formula	space group	method	result
La3Au3As4	I-43d	MACE-MPA-0 (machine-learned potential)	lowest zone-centre optic mode frequency (negative when imaginary) 30.99 cm^-1
vacancy-ordered double perovskite Cs₂TeCl₆	-	GW (G₀W₀@PBE)	theoretical direct gap E_g,dir 4.464 eV